DFT results

B20Li3Mo4Nb3 (No. 71) by r2SCAN -> enthalpy of formation -0.56 eV atom⁻¹
Ag5F12H2 (No. 12) by r2SCAN -> density 5.20 g/cm3, decomposition energy ΔE_d (compound minus competing phases) 45 meV per atom, E_coh 2.91 eV atom⁻¹
Ag2CuF6 (No. 48) by HSE06 -> computed direct band gap 0.46 eV
Co7Ge3 (C2/m), (100) surface by r2SCAN -> surface energy γ 1.69 J m⁻²
Al4Co3Fe (No. 123) by r2SCAN -> density 6.12 g/cm3, decomposition energy ΔE_d (compound minus competing phases) 24 meV per atom, E_coh 4.59 eV atom⁻¹, electronic DOS g(E_F) 0.31 per eV per atom
HfO4Zn2 (No. 9) by r2SCAN -> density 7.54 g/cm3, decomposition energy ΔE_d (compound minus competing phases) 55 meV per atom, E_coh 5.46 eV atom⁻¹
O4WZn2 (No. 91) by r²SCAN+U -> density 7.92 g/cm3, decomposition energy ΔE_d (compound minus competing phases) 77 meV per atom
ordered ZnTe0.5Se0.5 (No. 115) by G0W0 from r²SCAN (with r²SCAN's spin-orbit coupling added) -> computed smallest direct gap from G0W0 with spin-orbit coupling 2.06 eV, computed offset of the smallest direct gap above the band gap in G0W0 with SOC 0.00 eV